First-principles data

According to rVV10, a neutral tellurium vacancy (Vac$_\text{Te}$) (site 7 of 8) in trigonal vanadium tungsten molybdenum telluride V$_2$WMoTe$_8$ in No. 156 (48-atom cell, μ$_i$ = μ$_i$(pure element)) has a formation energy of 1.17 eV. At the PBEsol level, a neutral Pd vacancy (site 1 of 5) in ZrTiPd14 in P4/mmm (32-atom cell, from the pure elements) shows a formation energy of 1.55 eV.